Computed values

| Compound | Space group | System | Functional | Result |
|---|---|---|---|---|
| VMnCoGe | P4mm | - | DFT-PBEsol | elastic Debye temperature 480.4 K |
| Co4Fe3Ni | P-4m2 | at 6 GPa | DFT-r2SCAN | volume 10.9 Å³ per atom |